With PBEsol+DMFT, we obtain for Rb3Cr3Te5S (Cm) a largest lasting moment of a d shell in the paramagnet of 3.410 μB and a largest instantaneous moment of a d shell of 3.600 μB.
Calculations on MoSi2-type Ti2Pd with PBEsol+DMFT yield a largest lasting moment of a d shell in the paramagnet of 0.070 μB, a largest instantaneous moment of a d shell of 1.665 μB and a mass enhancement of the quasiparticles of 1.174.
Calculations on B2 RuAl (-1% biaxial strain in the (110) plane) with PBEsol+DMFT yield a largest lasting moment of a d shell in the paramagnet of 0.109 μB, a largest instantaneous moment of a d shell of 1.401 μB and a mass enhancement of the quasiparticles of 1.200.
With PBEsol+DMFT, we obtain for Ti3CuN2 (P63/mmc) (on the lattice of Ti3ZnN2) a largest lasting moment of a d shell in the paramagnet of 0.146 μB, a largest instantaneous moment of a d shell of 1.511 μB and a mass enhancement of the quasiparticles of 1.176.
With PBEsol+DMFT, we obtain for MgNi2Ga (P4/mmm) a largest lasting moment of a d shell in the paramagnet of 0.081 μB, a largest instantaneous moment of a d shell of 0.931 μB and a mass enhancement of the quasiparticles of 1.302.
With PBEsol+DMFT, we obtain for AgMnInTe3 (P1) (+3% biaxial strain in the (100) plane) a largest lasting moment of a d shell in the paramagnet of 4.811 μB and a largest instantaneous moment of a d shell of 4.832 μB.
With PBEsol+DMFT, we obtain for PbRu2O6 (P-31m) (on the lattice of PbMn2O6) a largest lasting moment of a d shell in the paramagnet of 1.128 μB, a largest instantaneous moment of a d shell of 1.847 μB and a mass enhancement of the quasiparticles of 2.403.
Calculations on CaFeOS (Cmc21) (on the lattice of CaCoOS) with PBEsol+DMFT yield a largest lasting moment of a d shell in the paramagnet of 3.740 μB and a largest instantaneous moment of a d shell of 3.778 μB.
With PBEsol+DMFT, we obtain for WTiGe2 (P-6m2) a largest lasting moment of a d shell in the paramagnet of 0.083 μB, a largest instantaneous moment of a d shell of 1.652 μB and a mass enhancement of the quasiparticles of 1.091.
Calculations on Hf3Ru (Immm) with PBEsol+DMFT yield a largest lasting moment of a d shell in the paramagnet of 0.047 μB, a largest instantaneous moment of a d shell of 1.474 μB and a mass enhancement of the quasiparticles of 1.016.
Calculations on LaMnAsO6 (P312) (on the lattice of LaMnSbO6) with PBEsol+DMFT yield a largest lasting moment of a d shell in the paramagnet of 3.014 μB and a largest instantaneous moment of a d shell of 3.213 μB.
With PBEsol+DMFT, we obtain for GdCuMnGe2 (I-4m2) (-3.6% biaxial strain in the (100) plane) a largest lasting moment of a d shell in the paramagnet of 2.743 μB and a largest instantaneous moment of a d shell of 3.079 μB.
With PBEsol+DMFT, we obtain for TaV3C4 (Pm-3m) a largest lasting moment of a d shell in the paramagnet of 0.135 μB, a largest instantaneous moment of a d shell of 1.744 μB and a mass enhancement of the quasiparticles of 1.200.
With PBEsol+DMFT, we obtain for ZrV2C2 (Immm) a largest lasting moment of a d shell in the paramagnet of 0.107 μB, a largest instantaneous moment of a d shell of 1.749 μB and a mass enhancement of the quasiparticles of 1.154.
Calculations on ZrTi2Co6Sn3 (Immm) with PBEsol+DMFT yield a largest lasting moment of a d shell in the paramagnet of 0.586 μB, a largest instantaneous moment of a d shell of 1.590 μB and a mass enhancement of the quasiparticles of 2.096.
With PBEsol+DMFT, we obtain for NaMoCl6 (R-3) (+2% uniaxial strain along [0001]) a largest lasting moment of a d shell in the paramagnet of 0.919 μB, a largest instantaneous moment of a d shell of 1.816 μB and a mass enhancement of the quasiparticles of 1.797.
With PBEsol+DMFT, we obtain for PbInFeF6 (P3m1) a largest lasting moment of a d shell in the paramagnet of 4.831 μB and a largest instantaneous moment of a d shell of 4.847 μB.
Calculations on CuPdAs (P4/nmm) with PBEsol+DMFT yield a largest lasting moment of a d shell in the paramagnet of 0.020 μB, a largest instantaneous moment of a d shell of 0.750 μB and a mass enhancement of the quasiparticles of 1.022.
With PBEsol+DMFT, we obtain for TiTaMo4 (Cmmm) a largest lasting moment of a d shell in the paramagnet of 0.093 μB, a largest instantaneous moment of a d shell of 1.744 μB and a mass enhancement of the quasiparticles of 1.088.
With PBEsol+DMFT, we obtain for YNiAs (P63/mmc) a largest lasting moment of a d shell in the paramagnet of 0.023 μB, a largest instantaneous moment of a d shell of 0.966 μB and a mass enhancement of the quasiparticles of 1.083.
Calculations on TiCoPtAl (I-4m2) with PBEsol+DMFT yield a largest lasting moment of a d shell in the paramagnet of 0.271 μB, a largest instantaneous moment of a d shell of 1.578 μB and a mass enhancement of the quasiparticles of 1.354.
With PBEsol+DMFT, we obtain for V4CN3 (P2/m) (on the lattice of Nb4CN3) a largest lasting moment of a d shell in the paramagnet of 0.391 μB, a largest instantaneous moment of a d shell of 1.796 μB and a mass enhancement of the quasiparticles of 1.514.
Calculations on Pd2Cl5F3 (Cm) with PBEsol+DMFT yield a largest lasting moment of a d shell in the paramagnet of 0.025 μB and a largest instantaneous moment of a d shell of 1.096 μB.
With PBEsol+DMFT, we obtain for KVOBr3Cl (P1) a largest lasting moment of a d shell in the paramagnet of 0.023 μB and a largest instantaneous moment of a d shell of 1.564 μB.
Calculations on IrNiCuAl (F-43m) with PBEsol+DMFT yield a largest lasting moment of a d shell in the paramagnet of 0.103 μB, a largest instantaneous moment of a d shell of 0.984 μB and a mass enhancement of the quasiparticles of 1.260.
Calculations on MnIrGa (I4mm) (on the lattice of MnCoGa) with PBEsol+DMFT yield a largest lasting moment of a d shell in the paramagnet of 2.509 μB and a largest instantaneous moment of a d shell of 2.962 μB.
Calculations on Hf2VCN2 (Imm2) (on the lattice of Hf2TiCN2) with PBEsol+DMFT yield a largest lasting moment of a d shell in the paramagnet of 0.940 μB, a largest instantaneous moment of a d shell of 1.967 μB and a mass enhancement of the quasiparticles of 2.114.
Calculations on MoV2S6 (R-3) with PBEsol+DMFT yield a largest lasting moment of a d shell in the paramagnet of 0.352 μB, a largest instantaneous moment of a d shell of 1.847 μB and a mass enhancement of the quasiparticles of 1.307.
With PBEsol+DMFT, we obtain for Heusler MnCo2Ti (Fm-3m) a largest lasting moment of a d shell in the paramagnet of 3.518 μB and a largest instantaneous moment of a d shell of 3.680 μB.
With PBEsol+DMFT, we obtain for ZrVW (Imma) a largest lasting moment of a d shell in the paramagnet of 0.278 μB, a largest instantaneous moment of a d shell of 1.887 μB and a mass enhancement of the quasiparticles of 1.157.
Calculations on Mn2Fe2Ni (I4mm) (+1% uniaxial strain along [001]) with PBEsol+DMFT yield a largest lasting moment of a d shell in the paramagnet of 3.582 μB and a largest instantaneous moment of a d shell of 3.727 μB.
Calculations on Sc5Co4Pt (P4/mmm) with PBEsol+DMFT yield a largest lasting moment of a d shell in the paramagnet of 0.348 μB, a largest instantaneous moment of a d shell of 1.440 μB and a mass enhancement of the quasiparticles of 1.603.